## r-boron nitride, atomically thin sheet, 2-layer slab
TPSS results
remark: doubtful
EA: 1.10 eV
measured: BN (cubic, F-43m): electron affinity -0.3 eV

## BaSrSbVO<sub>6</sub> [Pm]
LDA+U results
calculated band gap: 0.00 eV

## rutile MgF2 [P42/mnm], O substituting for F, under +1.5% of biaxial strain in the (001) plane, 1 in 16
PBE results
a-axis lattice constant: 4.754 Å
cell parameter along the c axis: 3.068 Å
avg. dopant–NN distance (3 neighbors): 2.061 Å
ΔV<sub>atom</sub>/V<sub>atom</sub>: 0.335 %

## ordered Cd<sub>0.5</sub>Hg<sub>0.5</sub>I<sub>2</sub> [P-4m2], iodine-site tellurium (next to 2 Cd), site fraction 1/16
PET-OMat-S+D3(BJ) (machine-learned potential) results
ΔE<sub>sub</sub>: 1.84 eV